DFT results

With SevenNet-l3i5+D3(BJ) (machine-learned potential), we obtain for PtBaAs2O8 (C2/m, monoclinic) an arithmetic mean of the Voigt and Reuss shear moduli of 31.24 GPa, a VRH Young's modulus of 79.63 GPa, a VRH Poisson's ratio of 0.274, a speed of sound (longitudinal, polycrystalline) of 4.183 km s⁻¹, an aggregate shear-wave velocity V_S of 2.333 km s⁻¹ and a Debye temperature from elastic constants of 315.6 K.
Calculations on Zn3Cd3S2Te4 (Cm, monoclinic) (+1% biaxial strain in the (001) plane) with DFT-PBEsol yield an atomic volume of 28.1 Å3/atom.
With DFT-HSE06, we obtain for PbMg4S3Se2 (C2/m) a calculated electronic band gap of 2.56 eV.
Calculations on ZnCaCN (P4/nmm, tetragonal) with SCAN yield a ΔH_f of -0.32 eV per atom.
Calculations on Al2GaPSb2 (P3m1, trigonal) with PET-OMAD-S (machine-learned potential) yield an atomic volume of 26.0 Å3/atom.
With r2SCAN+SOC, we obtain for TaV2C2 (C2/c, monoclinic) an atomic volume of 11.1 Å3/atom.
Calculations on V2SrO6 (C2/m, monoclinic) (+0.8% biaxial strain in the (010) plane) with r2SCAN+D3(BJ) yield a total energy per atom referenced to zero strain of 0.643 meV atom⁻¹ and an avg. in-plane stress (+ = tension) of 0.957 GPa.
Calculations on Co2Ru3Mo (P-6m2, hexagonal) with DFT-PBEsol yield a magnetization M of 0.38 Bohr magnetons per atom.